With Stillinger-Weber (force field), we obtain for wurtzite CdTe in P63mc a min. optical phonon freq. at Γ (imag. as negative) of 53.38 cm-1.